Formula	Case	Method	Remark	Vertical ionization energy [eV]	Adiabatic ionization potential with rearrangement of the cation [eV]	Vertical first electron affinity [eV]	VDE (anion) [eV]
gaseous SiH3O	name: siloxy radical	CCSD(T)//ωB97X-D3(BJ)	not checked against measurements	11.53	6.15	2.79	3.69